1. C14H20MnN2S10 [#2]: HSE06+D3(BJ) calculated band-gap energy 2.31 eV
2. LaPt4Si [#65]: v2-sregTM electronic DOS in a window of about ±0.2 eV centered on the Fermi energy 0.440 states/eV per atom
3. Cd2Hg4S3Se3 [#1], (010) biaxial strain, ε∥ = +2%, ε⊥ = 0: r²SCAN mean NN distance 2.618 angstrom, minimum first-shell coordination distance d_min of Se 2.678 angstrom, longest Se–X distance (X = first-shell neighbor) 2.725 angstrom
4. Al2Ga3InN6 [#21], (001) biaxial strain, ε∥ = -3%, ε⊥ = 0: r²SCAN (remark: without LO-TO splitting) top zone-centre optical mode 781 1/cm
5. nickel disulfide [#186], -3.6% uniaxial strain parallel to [11-20]: r²SCAN electronic DOS in a window of about ±0.2 eV centered on the Fermi energy 0.307 states/eV per atom
6. AsBiLu4Sb2 [#160], ordered, space group R3m, 20% unlike pairs: PBEsol electronic DOS in a window of about ±0.4 eV centered on the Fermi energy 0.182 states/eV per atom, ΔE relative to the R-3m ordered structure (40% unlike pairs) 0.650 meV per atom
7. CeGa [#63], -1% isotropic strain within the (001) plane: PBEsol net magnetic moment μ 0.45 μB per atom
8. B2 GaRu [#221], (001) biaxial strain, ε∥ = +1.5%, ε⊥ = 0: HSE06 electronic DOS in a window of about ±0.2 eV centered on the Fermi energy 0.518 states/eV per atom, ⟨vF⟩ 8.976 10⁵ m/s, energy difference ΔE with respect to the unstrained lattice 6.511 meV per atom, mean in-plane normal stress in the tension-positive convention 6.852 GPa
9. ordered Hf0.5Zr0.5Mo2O8 [#5], +0.5% isotropic strain within the (001) plane: vdW-DF2 calculated Eg (direct) 3.021 eV
10. O6RuSrTe [#149]: SCAN0 largest on-site spin moment 1.614 μ_B
11. F4LaLi [#123]: PET-MAD-S 1.6 (machine-learned potential) (remark: doubtful: the cell is unstable against strain in DFT) elastic stiffness constant C11 131.8 GPa, elastic stiffness constant C12 47.02 GPa, elastic stiffness constant C13 20.99 GPa, elastic stiffness constant C33 128.9 GPa, elastic stiffness constant C44 -483.9 GPa
12. C13H12N2O2 [#2]: DSH calculated Eg (direct) 5.377 eV
13. Rh2TaV5 [#115], +2% isotropic strain within the (001) plane: HSE06 (remark: doubtful: the average over energy may be far from the value at the Fermi level itself, and can even change the other way) electronic DOS in a window of about ±0.2 eV centered on the Fermi energy 0.310 states/eV per atom
14. GeSb6S10 [R-3m]: r2SCAN+rVV10 lattice constant a 3.878 angstrom, c-axis lattice parameter 92.99 angstrom, density ρ 4.623 g/cm^3, mean NN distance 2.692 angstrom, minimum first-shell coordination distance d_min of Ge 2.705 angstrom, longest Ge–X distance (X = first-shell neighbor) 2.705 angstrom
15. ordered CuAl0.5Ga0.5S0.5Se1.5 [#1]: r²SCAN cell volume per atom 20.8 Å³/atom
16. HgN6 [#14]: rev-vdW-DF2 calculated Eg (direct) 2.436 eV
17. HfZrTa4Mo2C6 [Pm]: r²SCAN calculated band-gap energy 0.00 eV
18. Cs2SiS3 [C2/m], +2% uniaxial strain along [100]: r²SCAN electron effective mass m* 1.42 mₑ
19. GaNi5Se2 [#139], -1% isotropic strain within the (001) plane: HSE06 calculated band-gap energy 0.00 eV
20. AuNbS3 [#11]: r2SCAN+D3(BJ) median photon energy hν for optical transitions 3.145 eV
21. PtSi2 [#58], at the lattice parameters of PtGe2: PBEsol Debye characteristic temperature from elastic data 349.1 K
22. HfIn2Ru8Sc5 [#10]: N12 (remark: doubtful: the cell isn't fully relaxed) formation energy -0.44 eV atom⁻¹
23. H2LaO4Yb [#6], -2.4% isotropic strain within the (100) plane: PET-OMat-S (machine-learned potential) energy difference ΔE with respect to the unstrained lattice 7.002 meV per atom, mean in-plane normal stress in the tension-positive convention -4.114 GPa
24. As3Fe2Ti2Zr2 [#46]: r2SCAN+rVV10 (remark: doubtful: it includes the strain energy of another functional's geometry) energy relative to the ordered Amm2 structure 49.64 meV per atom